First-principles data

Crystal	Symmetry	Case	Method	Remark	Result
KBiSe₂	P4/mbm, no. 127	-	SevenNet-0 (machine-learned potential)	without LO-TO splitting	top optical phonon 149 cm-1
AgRhGeS₄	Imma, no. 74	-	PBEsol+DMFT	-	largest lasting moment of a d shell in the paramagnet 0.000 μB; largest instantaneous moment of a d shell 1.190 μB
Cs₄Au₂AsP	Amm2, no. 38	-	HSE06 hybrid DFT	-	mean electron mass 0.43 m_e
Sr₄CuAg₃Zn₂	Cm, no. 8	(001) biaxial strain, ε = +1%	r2SCAN meta-GGA	-	density of states within about 0.2 eV of the Fermi level 0.478 states/eV per atom; energy relative to the unstrained cell 1.286 meV/atom; mean in-plane stress, positive in tension 0.711 GPa
MgZr₃N₄	I4/mmm, no. 139	-	DFT (PBEsol)	-	density of states within about 0.2 eV of the Fermi level 0.220 states/eV per atom
Al3B2Sb5	I-4m2	-4.5% biaxial strain in the (001) plane, other dimensions held	HSE06 hybrid DFT	-	theoretical smallest direct gap 0.700 eV; mean in-plane stress, positive in tension -8.825 GPa
ZrTiPd2Si2	R3m	+0.8% biaxial strain in the (11-20) plane	r²SCAN+rVV10	-	theoretical band gap 0.8 eV
Cu2ZnTiS2Se2	Ama2	-	optPBE-vdW	-	net moment 0.0 μB/atom
copper(II) aluminate spinel	-	uniaxially strained by +1% along [001], zero transverse strain	r2SCAN meta-GGA	-	net moment 0.1 μB/atom
tantalum monophosphide (TaP)	I4₁md, no. 109	(100) biaxial strain, ε = -3%	DFT-LDA	-	energy relative to the unstrained cell 30.77 meV/atom; mean in-plane stress, positive in tension -11.11 GPa
Fe3Ni	P2/m	-	DFT (PBEsol)	-	net moment 2.0 μB/atom
SnAu2SbBi2	Cm	at 4 GPa	DFT (PBEsol)	-	volume 26 Å³/atom